First-principles data

## gas-phase dissociation Hf(OMe)4(py) → Hf(OMe)4 + pyridine, py: pyridine
PBE0-D3(BJ)//ωB97X-D3(BJ) results
remark: not checked against measurements
bond cleavage energy at 0 K: 0.62 eV

## gas-phase reaction TeH[N(SiMe3)2] → TeH + N(SiMe3)2, hmds: bis(trimethylsilyl)amido
r2SCAN-D4//ωB97X-D3(BJ) results
remark: not checked against measurements
bond cleavage energy at 0 K: 2.06 eV

## gas-phase dissociation Fe(CO)4(PMe3) → Fe(CO)4 + PMe3
r2SCAN-D4//ωB97X-D3(BJ) results
remark: not checked against measurements; the double hybrid and the other functionals disagree; a ground state's spin is unsure
bond cleavage energy at 0 K: 2.36 eV

## the gas-phase dissociation Mg(OH)(Me-amd) → Mg(OH) + Me-amd, Me-amd: N,N'-dimethylacetamidinato
PBE0-D3(BJ)//ωB97X-D3(BJ) results
remark: not checked against measurements
bond cleavage energy at 0 K: 4.13 eV

## gas-phase dissociation BMe3(NHMe2) → BMe2(NHMe2) + CH3
ωB97M-V//ωB97X-D3(BJ) results
remark: not checked against measurements
bond cleavage energy at 0 K: 4.18 eV

## gas-phase dissociation Ru(vtms)(CO)3 → Ru(CO)3 + SiMe3(vinyl), vtms: vinyltrimethylsilane
B2GP-PLYP-D3(BJ)//ωB97X-D3(BJ) results
remark: not checked against measurements
bond cleavage energy at 0 K: 1.84 eV

## gas-phase dissociation AsMe2(NEtMe) → AsMe2 + NEtMe
r2SCAN-D4//ωB97X-D3(BJ) results
remark: not checked against measurements
bond cleavage energy at 0 K: 2.12 eV

## the gas-phase dissociation ZnCl2(NHMe2) → ZnCl2 + HNMe2
CCSD(T)//ωB97X-D3(BJ) results
remark: not checked against measurements
bond cleavage energy at 0 K: 1.17 eV

## gas-phase dissociation CoCp(chd) → Co(chd) + Cp, chd: 1,3-cyclohexadiene
ωB97M-V//ωB97X-D3(BJ) results
remark: not checked against measurements; the double hybrid and the other functionals disagree; a ground state's spin is unsure
bond cleavage energy at 0 K: 4.19 eV

## gas-phase dissociation Fe(CO)4(PMe3) → Fe(CO)3(PMe3) + CO
PBE0-D3(BJ)//ωB97X-D3(BJ) results
remark: not checked against measurements; the double hybrid and the other functionals disagree; a ground state's spin is unsure
bond cleavage energy at 0 K: 1.79 eV

## gas-phase dissociation AlMe2(CH2tBu) → AlMe(CH2tBu) + CH3
CCSD(T)//ωB97X-D3(BJ) results
remark: not checked against measurements
bond cleavage energy at 0 K: 3.52 eV

## the gas-phase dissociation Mn(OH)(hfac) → Mn(OH) + hfac, hfac: hexafluoroacetylacetonato
PBE0-D3(BJ)//ωB97X-D3(BJ) results
remark: not checked against measurements
bond cleavage energy at 0 K: 4.60 eV

## gas-phase dissociation PtMe3(NH2) → PtMe3 + NH2
ωB97M-V//ωB97X-D3(BJ) results
remark: not checked against measurements
bond cleavage energy at 0 K: 2.54 eV

## the gas-phase dissociation LaCl3(PMe3) → LaCl3 + PMe3
PBE0-D3(BJ)//ωB97X-D3(BJ) results
remark: not checked against measurements
bond cleavage energy at 0 K: 1.33 eV

## gas-phase dissociation BMe2(dmp) → BMe(dmp) + CH3, dmp: 3-dimethylaminopropyl
B2GP-PLYP-D3(BJ)//ωB97X-D3(BJ) results
remark: not checked against measurements
bond cleavage energy at 0 K: 3.96 eV

## the gas-phase dissociation Mg(NH2)(OtBu) → Mg(NH2) + OtBu
CCSD(T)//ωB97X-D3(BJ) results
remark: not checked against measurements
bond cleavage energy at 0 K: 4.35 eV

## gas-phase dissociation NbO(OH)(OiPr)2 → NbO(OiPr)2 + OH
B2GP-PLYP-D3(BJ)//ωB97X-D3(BJ) results
remark: not checked against measurements
bond cleavage energy at 0 K: 5.16 eV

## the gas-phase dissociation TaCl5(NH3) → TaCl5 + NH3
CCSD(T)//ωB97X-D3(BJ) results
remark: not checked against measurements
bond cleavage energy at 0 K: 1.22 eV

## the gas-phase dissociation PMe2(tBu) → PMe(tBu) + CH3
B2GP-PLYP-D3(BJ)//ωB97X-D3(BJ) results
remark: not checked against measurements
bond cleavage energy at 0 K: 3.02 eV

## gas-phase dissociation VCl3(NEt2) → VCl2(NEt2) + Cl
PBE0-D3(BJ)//ωB97X-D3(BJ) results
remark: not checked against measurements; a structure keeps a stray imaginary mode
bond cleavage energy at 0 K: 3.32 eV

## gas-phase dissociation LaCl3(NMe3) → LaCl2(NMe3) + Cl
B2GP-PLYP-D3(BJ)//ωB97X-D3(BJ) results
remark: not checked against measurements
bond cleavage energy at 0 K: 5.70 eV

## gas-phase dissociation Y(NH2)(NEtMe)2 → Y(NH2)(NEtMe) + NEtMe
ωB97M-V//ωB97X-D3(BJ) results
remark: not checked against measurements
bond cleavage energy at 0 K: 3.59 eV

## gas-phase dissociation GeCl2(SMe2) → GeCl2 + Me2S
CCSD(T)//ωB97X-D3(BJ) results
remark: not checked against measurements
bond cleavage energy at 0 K: 0.78 eV

## the gas-phase dissociation Ga(OH)(Me-amd)2 → Ga(Me-amd)2 + OH, Me-amd: N,N'-dimethylacetamidinato
B2GP-PLYP-D3(BJ)//ωB97X-D3(BJ) results
remark: not checked against measurements
bond cleavage energy at 0 K: 4.64 eV